Task: estimate the DFT (r2SCAN) result for CuPSe$_{3}$ in #136.
Answer: K/G 2.09, longitudinal sound velocity v$_{L}$ 3.04 km/s, shear wave velocity 1.64 km/s, mean acoustic wave velocity 1.83 km/s, θ$_{D}$ 188 K and amorphous limit of the lattice thermal conductivity 0.42 W m-1 K-1

Q: What does DFT (r2SCAN) give for the scandium hafnium nitride ScHf$_{5}$N$_{3}$ in #12?
A: The V$_{zz}$ at the Sc nucleus is 3.76 ×10²¹ V/m², the Sc-site field-gradient asymmetry parameter is 0.47, the unsigned quadrupole coupling constant (QCC) of Sc is 20.0 MHz and the Sc NQR frequency ν$_{NQR}$ (highest line) is 4.19 MHz.